Compound, Case, Theory, "qB(reacting Ga, TS) [e]", "qB(reacting C, TS) [e]", "qB(reacting N, TS) [e]", "qB(reacting H, TS) [e]"
otherwise clean GaN(11-20), "reaction NH3(g) + C2H5* → NH2* + C2H6(g) (exchange with a surface group; the molecule's H atom bonds to the surface group's C atom, and the rest of the molecule stays on the surface) at a surface Ga atom, a neighbouring N bears H, 1.14 nm² cell", r²SCAN+rVV10, 1.63, -0.40, -1.21, 0.38